formula; space group; case; functional; remark; result
potassium sodium zinc fluoride (K2NaZnF6); Fm-3m; (110) surface plane, d_slab = 11.7 Å; r2SCAN; -; electronic DOS in a window of about ±0.2 eV centered on the Fermi energy 0.798 states/eV per atom
strontium lead selenide (Sr4PbSe5); I4/m; -; SevenNet-l3i5 (machine-learned potential); without LO-TO splitting; top zone-centre optical mode 131 1/cm
PuPt intermetallic; Cmcm; -; PBEsol; -; "unit-cell parameter a 3.835 Å; lattice parameter b 10.62 Å; lattice parameter c 4.252 Å"
Na2AgCl3; Immm; (100) surface, 7.9 Å film; r2SCAN; -; electron affinity χ 3.0 eV